* ScIn2Cl5 (Pnma): r²SCAN+rVV10 closest approach in energy of the top valence band to the next lower band around the VBM 0.00 eV, hole effective mass in the lightest direction 1.24 m_0, hole effective mass in the heaviest direction 5.23 m_0, energy separation between the VBM and the opposite-spin valence band edge 0.00 eV, VB1–VB2 splitting at the VBM 0.16 eV